Calculated properties

crystal & space group & functional & remark & result \\
\hline
TaRuRhIn & F-43m & r2SCAN & - & Fermi-level DOS projected onto Ta 5d orbitals (per eV per Ta atom) 0.49; Fermi-level DOS projected onto Ru 4d orbitals (per eV per Ru atom) 0.62; Fermi-level DOS projected onto Rh 4d orbitals (per eV per Rh atom) 0.57; Fermi-level DOS projected onto In 5s orbitals (per eV per In atom) 0.015; Fermi-level DOS projected onto In 5p orbitals (per eV per In atom) 0.20 \\
cubic Nb6MnGa & Pm-3, #200 & r2SCAN & metallic, and in good metals electrons carry most of the heat & B/G ratio 1.80; P-wave velocity VP 5.84 km s⁻¹; transverse acoustic velocity 3.30 km s⁻¹; mean sound speed 3.67 km s⁻¹; Debye temperature 423 K; minimum lattice contribution to the thermal conductivity 1.0 W/(m K) \\
monoclinic Ba4RhAg & C2/c, #15 & r2SCAN & - & shortest Ba–Rh distance 2.87 Å; shortest Ba–Ag distance 3.49 Å \\
orthorhombic CaAg2Ga6 & Immm, #71 & r2SCAN & - & mean Bader atomic volume of calcium 15.4 Å³; mean Bader atomic volume of silver 19.5 Å³; mean Bader atomic volume of gallium 20.8 Å³ \\
monoclinic TlYCrBr6 & C2, #5 & r2SCAN+U+rVV10 & - & total magnetic moment per atom 0.44 Bohr magnetons per atom \\
KLi6WO6 & R-3m & r2SCAN+U & - & shortest Li–O distance 1.92 Å; shortest W–O distance 2.01 Å; shortest K–Li distance 2.94 Å \\
C13H10BrN3O2 & P-1 & r2SCAN+SOC & - & valence-band spin splitting Δv 0.00 meV; valence-band spin-splitting strength αv 0.00 eV Å; SOC-induced conduction-band spin splitting 0.00 meV; k-linear conduction-band spin-splitting coefficient 0.00 eV Å \\
hexagonal YIr2Al3 & P6/mmm, #191 & r2SCAN & - & lightness in the CIE L*a*b* color space 69; a* coordinate in CIELAB color space 4; b* value 5; CIE 1976 a,b chroma 7 \\
tetragonal CuCrTaO6 & P4_2nm, #102 & HSE06 & - & calculated Eg 1.39 eV \\
cubic AgMnCr4S8 & F-43m, #216 & r2SCAN & - & single-crystal elastic constant C11 118 GPa; single-crystal elastic constant C12 74.4 GPa; single-crystal elastic constant C44 30.3 GPa \\
tetragonal MoPd6Sn & P4/mmm, #123 & r2SCAN & - & magnetic moment on the molybdenum atom 1.27 μ_B \\
rhombohedral Cu3Sn & R-3m, #166 & r2SCAN & - & single-crystal elastic constant C11 185 GPa; single-crystal elastic constant C12 87.0 GPa; single-crystal elastic constant C13 81.9 GPa; single-crystal elastic constant C33 183 GPa; single-crystal elastic constant C44 27.9 GPa; single-crystal elastic constant C14 13.5 GPa \\